We ran harmonic transition-state theory on optB88-vdW//rev-vdW-DF2 on the reaction AlH3(N(CH3)3)* → AlH3* + N(CH3)3* on Ru(0001) precovered with 1.3 hfac per nm² (1.59 nm² cell, hfac: hexafluoroacetylacetonate) (remark: the same calculation in rev-vdW-DF2 missed its lab check on clean surfaces' barriers; it may split as it lands; may be too fast, as any rise to the separated fragments isn't counted) and found that its log10(kf/s⁻¹) at 200 °C is -6.4, its log10(kf/s⁻¹) at 300 °C is -3.1 and its log10(kf/s⁻¹) at 400 °C is -0.7.